Formula	Symmetry	Functional	Result
LiHf2N3 (lithium hafnium nitride)	Cmcm	DFT-r2SCAN	closest Hf–N contact distance 2.00 angstrom; closest Li–N contact distance 2.12 angstrom
Nd5Tc2O12	C2/m	DFT-r2SCAN	closest Tc–O contact distance 1.95 angstrom; closest Nd–O contact distance 2.36 angstrom
TiFeSi2 (titanium iron silicide)	Immm	DFT-r2SCAN	closest Fe–Si contact distance 2.28 angstrom; closest Ti–Si contact distance 2.58 angstrom
Rh-Cu compound Rh3Cu5	Cmmm	DFT-r2SCAN	shortest Cu–Cu distance 2.57 angstrom; closest Rh–Cu contact distance 2.57 angstrom
Cs2NaMo3F12 (cesium sodium molybdenum fluoride)	R-3m	r2SCAN+U	closest Mo–F contact distance 2.02 angstrom; closest Na–F contact distance 2.28 angstrom; closest Cs–F contact distance 3.10 angstrom
Cu4W3MoO16 (copper tungsten molybdenum oxide)	P1	r2SCAN+U	closest Mo–O contact distance 1.75 angstrom; closest W–O contact distance 1.77 angstrom; closest Cu–O contact distance 1.94 angstrom
TaNbP (tantalum niobium phosphide)	Pnma	DFT-r2SCAN	closest Ta–P contact distance 2.49 angstrom; closest Nb–P contact distance 2.61 angstrom
Sr2AgZn5	Cmcm	DFT-r2SCAN	shortest Zn–Zn distance 2.53 angstrom; closest Ag–Zn contact distance 2.69 angstrom; closest Sr–Zn contact distance 3.23 angstrom
YNiRu2B (yttrium nickel ruthenium boride)	P4/mmm	DFT-r2SCAN	closest Ni–B contact distance 1.98 angstrom; closest Ru–B contact distance 2.10 angstrom; closest Y–Ru contact distance 2.88 angstrom
Ca2NiCuN (calcium nickel copper nitride)	P4/mmm	DFT-r2SCAN	closest Ni–N contact distance 1.79 angstrom; closest Ca–N contact distance 2.47 angstrom; closest Ca–Cu contact distance 3.05 angstrom
TlCdCl2F	P21/m	r2SCAN+rVV10	closest Cd–F contact distance 2.19 angstrom; closest Tl–F contact distance 2.57 angstrom; closest Cd–Cl contact distance 2.58 angstrom
MgFe2NiC	P4/mmm	DFT-r2SCAN	closest Fe–C contact distance 1.93 angstrom; closest Ni–C contact distance 1.93 angstrom; closest Mg–Ni contact distance 2.73 angstrom
Hf-Ta-Ir compound Hf2Ta3Ir	P63/mmc	DFT-r2SCAN	closest Ta–Ir contact distance 2.69 angstrom; closest Hf–Ta contact distance 3.09 angstrom
CaLa2GaN	P4/mmm	r2SCAN+rVV10	closest Ca–N contact distance 2.41 angstrom; closest La–N contact distance 2.53 angstrom; closest La–Ga contact distance 3.49 angstrom
Sc-Pt-Cu compound Sc4Pt3Cu	R-3m	DFT-r2SCAN	closest Sc–Pt contact distance 2.79 angstrom; closest Sc–Cu contact distance 2.83 angstrom
Sr-Pd compound Sr5Pd4	C2/m	DFT-r2SCAN	shortest Pd–Pd distance 2.80 angstrom; closest Sr–Pd contact distance 3.10 angstrom
Sc4Ni2Sn5	P2/m	DFT-r2SCAN	shortest Ni–Ni distance 2.58 angstrom; closest Ni–Sn contact distance 2.67 angstrom; closest Sc–Ni contact distance 2.67 angstrom; closest Sc–Sn contact distance 3.02 angstrom
Hf4N3 (hafnium nitride)	C2/m	DFT-r2SCAN	closest Hf–N contact distance 2.22 angstrom
W-Cr-Mn-Al compound WCrMnAl	F-43m	DFT-r2SCAN	closest Cr–Al contact distance 2.57 angstrom; closest W–Mn contact distance 2.57 angstrom
Y-Pd-Cu compound YPd4Cu3	P4/mmm	DFT-r2SCAN	closest Pd–Cu contact distance 2.60 angstrom; closest Y–Pd contact distance 2.82 angstrom
Nb-Rh-Pd compound Nb2Rh3Pd3	Pmmm	DFT-r2SCAN	closest Nb–Rh contact distance 2.70 angstrom; closest Rh–Pd contact distance 2.73 angstrom; shortest Pd–Pd distance 2.74 angstrom
C11H13ClF3N3O4S3	Cc	r2SCAN+rVV10	closest H–N contact distance 1.01 angstrom; closest C–H contact distance 1.08 angstrom; closest C–N contact distance 1.34 angstrom; closest C–F contact distance 1.35 angstrom; shortest C–C distance 1.37 angstrom; closest O–S contact distance 1.43 angstrom
Ga2VI8 (gallium vanadium iodide)	C2/m	r2SCAN+U+rVV10	closest Ga–I contact distance 2.52 angstrom; closest V–I contact distance 2.86 angstrom
CuCrHfS4 (copper chromium hafnium sulfide)	Imma	DFT-r2SCAN	closest Cu–S contact distance 2.28 angstrom; closest Cr–S contact distance 2.44 angstrom; closest Hf–S contact distance 2.53 angstrom
RuRb2Cl5F	I4mm	r2SCAN+rVV10	closest Ru–F contact distance 1.90 angstrom; closest Ru–Cl contact distance 2.28 angstrom; closest Rb–Cl contact distance 3.40 angstrom
LiYb2F7	Cmm2	DFT-r2SCAN	closest Li–F contact distance 1.98 angstrom; closest Yb–F contact distance 2.11 angstrom
Ca2ScHfSb4 (calcium scandium hafnium antimonide)	P2/m	r2SCAN+rVV10	closest Hf–Sb contact distance 2.91 angstrom; closest Sc–Sb contact distance 2.94 angstrom; closest Ca–Sb contact distance 3.14 angstrom
BaFe2F8 (barium iron fluoride)	C2	r2SCAN+U	closest Fe–F contact distance 1.88 angstrom; closest Ba–F contact distance 2.67 angstrom
Nb3VRu	C2/m	DFT-r2SCAN	closest V–Ru contact distance 2.70 angstrom; closest Nb–Ru contact distance 2.73 angstrom; closest Nb–V contact distance 2.73 angstrom
Cs4CaNp3O12 (cesium calcium neptunium oxide)	Im-3m	DFT-r2SCAN	closest Np–O contact distance 1.93 angstrom; closest Ca–O contact distance 2.46 angstrom; closest Cs–O contact distance 3.10 angstrom
Ba2Sc2O5 (barium scandium oxide)	C2/c	DFT-r2SCAN	closest Sc–O contact distance 1.93 angstrom; closest Ba–O contact distance 2.66 angstrom
CrKP2Se4S3	C2	r2SCAN+rVV10	closest P–S contact distance 2.02 angstrom; closest P–Se contact distance 2.18 angstrom; closest Cr–S contact distance 2.40 angstrom; closest K–S contact distance 3.26 angstrom